Calculated properties

[SCAN] SrCaSn2O6 (space group P4/mmm): reflectivity R(λ = 589 nm) = 10.60 %, index of refraction at 589 nm = 1.966, imaginary part of the refractive index at 589 nm = 0.000, index of refraction at 193 nm = 2.540, imaginary part of the refractive index at 193 nm = 0.446